Simulation summary

[rev-vdW-DF2//r²SCAN+rVV10] β-Si3N4(0001) (NH2: 6.0/nm², NH: 6.0/nm²), reaction N-SiH2(NEt2)* + NH3 + NH3 → N-SiH2(NH2)* + HNEt2 + NH3 (co-reactant's ligand exchange; following N-H* + SiH2(NEt2)2 → N-SiH2(NEt2)* + HNEt2; the grafted Si is bonded to one NH of the surface), in-plane supercell area of 1.50 nm² (remark: not checked against measurements): coadsorption energy of both molecules in the pre-reaction state, negative when bound = -0.66 eV, E(separated products) − E(separated reactants) = 0.13 eV, reaction energy from isolated reactants to adsorbed products (before desorption) = -0.58 eV, desorption energy of the two gas-phase products = 0.72 eV
[rev-vdW-DF2//r²SCAN+rVV10] amorphous SiO2 (4.1 OH/nm²), etch step (*O)3SiF + HF(g) + NH3(g) → (*O)2SiF2 + *OH + NH3(g) (HF breaking the Si-O back bond, with NH3 as the proton's relay), site with one Si atom initially bonded to one F (1.59 Å) and three O (1.60, 1.63, 1.63 Å), 1.45 nm² surface cell (remark: not checked against measurements; a proton is already shared or passed in the adsorbed state; one patch of a glass that a learned potential made; one site of one small amorphous model; the reference surface relaxed to a lower form; the surface is metastable, as it has a lower form): total binding energy of the two co-adsorbed molecules before reaction (negative if bound) = -1.68 eV